DFT results

crystal  space group  system  method  remark  result
H atom in an interstitial site at the Σ11 (113) symmetric tilt grain boundary with tilt axis [1-10] in fluorite NiSi₂  -  1 solute atom per 0.72 nm²  r²SCAN  not checked against measurements  Rice-Wang change in the work of separation per solute atom (negative if embrittling) (solute left where the cleavage finds it) -0.37 eV; change in the work of separation per area (solute left where the cleavage finds it) -0.08 J/m²; free-surface segregation energy from an interstitial site in bulk NiSi2 (negative if bound) (solute left where the cleavage finds it) -1.59 eV
gaseous ScCp2Cl  -  10 Pa mixed with 100 Pa of N₂  unimolecular rate theory on r2SCAN-D4//PBE0-D3(BJ)  the same calculation in ωB97M-V missed its lab check on main-group rates; faster routes may be missing  log10 of an upper bound on the total one-step unimolecular decomposition rate in s⁻¹ (100 °C) -37.8; log10 of an upper bound on the total one-step unimolecular decomposition rate in s⁻¹ (200 °C) -23.8; log10 of an upper bound on the total one-step unimolecular decomposition rate in s⁻¹ (300 °C) -15.5; log10 of an upper bound on the total one-step unimolecular decomposition rate in s⁻¹ (400 °C) -10.1; temperature at which an upper bound on the total one-step unimolecular decomposition rate reaches 0.01 s⁻¹ 645 °C
amorphous In-Zn-O with In:Zn = 1:2  -  Zn atom (bonded to 3 O; to 4 O without the defect; 2.56 Å from the defect) at an O vacancy (charge 0; the missing O was bonded to 1 In and 3 Zn; nearest metals In at 1.9 Å, Zn at 2.0 Å, Zn at 2.5 Å, Zn at 2.6 Å and Zn at 3.3 Å)  HSE06 on r2SCAN geometries  such values missed their lab check; a learned potential made the glass; the structure isn't a minimum in HSE06; includes a lasting rearrangement of the glass  quadrupole coupling C_Q of ⁶⁷Zn 56.0 MHz
zinc-blende BP  F-43m, #216  Ni interstitial defect, N_defect = 1E+20 cm-3, zero defect charge  r2SCAN + T-matrix and Boltzmann transport  this method missed its lab check  mean phonon-defect scattering rate from the force-constant change alone (1.5 THz) 0.12 ns⁻¹; mean phonon-defect scattering rate from the force-constant change alone (2 THz) 0.40 ns⁻¹; mean phonon-defect scattering rate from the force-constant change alone (3 THz) 2.5 ns⁻¹; mean phonon-defect scattering rate from the force-constant change alone (4 THz) 11 ns⁻¹; mean phonon-defect scattering rate from the force-constant change alone (6 THz) 110 ns⁻¹; mean phonon-defect scattering rate from the force-constant change alone (8 THz) 70 ns⁻¹
Y atom inserted into amorphous SiO₂  -  charge +1, Fermi level at the gap centre, ⟨lowest-energy site⟩ averaged over the simulation cells  r2SCAN+rVV10 on r2SCAN geometries  not checked against measurements; a learned potential made the glass  solution energy (against bulk Y) -1.52 eV; solution energy (against a free Y atom) -5.86 eV
hydroxylated β-Ga₂O₃(010) (initially 5.8 terminal and 5.8 bridging OH/nm²) with 0.7 OH/nm² replaced by Br  -  surface area of 1.37 nm² per cell  r2SCAN+rVV10  -  shift of the vacuum level from the unmodified surface (against the potential deep in the slab) 0.32 eV
SiBr₄ adsorbed on C49 TiSi₂(021) with Si termination (a < c < b setting)  -  -  r2SCAN+rVV10//rev-vdW-DF2  the same calculation in rev-vdW-DF2 missed its lab check  adsorption energy (negative if bound) -0.44 eV; formation energy (against HBr(g), SiH4(g) and H2(g)) -3.58 eV
B4 ZnO  -  As-on-O substitution, charge state q = 0, spin S = 1/2, defect density 1×10²⁰ cm⁻³  r2SCAN + T-matrix and Boltzmann transport  this method missed its lab check; leaves out scattering by the defect's spin or reorientation  mean phonon-defect scattering rate from the force-constant change alone (1.5 THz) 34 ns⁻¹; mean phonon-defect scattering rate from the force-constant change alone (2 THz) 130 ns⁻¹; mean phonon-defect scattering rate from the force-constant change alone (3 THz) 70 ns⁻¹; mean phonon-defect scattering rate from the force-constant change alone (4 THz) 63 ns⁻¹
complexation of aqueous [NbO(OH)₃(H₂O)₂] by H₃PO₄ to form [NbO(H₂PO₄)(OH)₂(H₂O)₂] with loss of H₂O  -  ligand, in any protonation state: phosphate  ωB97M-V/SMD//B3LYP-D4 with 12 explicit outer waters  not checked against measurements, and ωB97M-V/SMD's mean absolute error on binding constants is 1.8 log units  log10 of the equilibrium constant at 25 °C 4.8; standard Gibbs energy of reaction at 25 °C -27.2 kJ/mol
RuAl  Pm-3m, #221  freestanding (110) thin film (t = 0.63 nm), 3 layers of atoms, upper face decorated with ordered fluorine adatoms at an areal density of 7.9 nm⁻²  RPBE on rescaled r2SCAN geometries  this method missed its lab check on elements' work functions  work function (mean of the top and bottom faces) 4.81 eV
py adsorbed on a clean copper (100) surface (py = pyridine)  -  non-dissociative adsorption, θ = 0.99 nm⁻²  vdW-DF2  -  shortest bond from adsorbate N to surface Cu 2.15 Å
amorphous SiO₂ with 4.1 OH/nm²  -  MoCl5 adsorbed on a full inhibitor layer of HCOOH (bound by HCOOH + OH* → CHO2* + H2O; 4.1 per nm²), A = 1.45 nm² per cell  r2SCAN+rVV10  one patch of a glass that a learned potential made; the slab has a lower form  shortest distance from the molecule's Mo to an inhibitor's O 2.26 Å; height of the precursor's Mo above the undisturbed layer's top heavy atom 1.3 Å; net Bader charge of the adsorbed molecule -0.05 e